Task: estimate the HSE06 on r²SCAN geometries result for an O atom (bonded to 2 In and 2 Ga; 3.01 Å from the defect) at interstitial H (charge -1; as H on metal; nearest metals In at 1.7 Å, Ga at 2.4 Å, In at 2.6 Å, In at 3.1 Å and In at 3.2 Å) in amorphous InGaZnO4 (remark: such values missed their lab check; a learned potential made the glass; usually not the lowest form at this charge).
Answer: electric quadrupole coupling constant C_Q of the O-17 nucleus 2.02 MHz